formula  symmetry  functional  magnetization M [μ_B/atom]
Ra₂WO₅  Pna2₁, orthorhombic  r2SCAN  0.0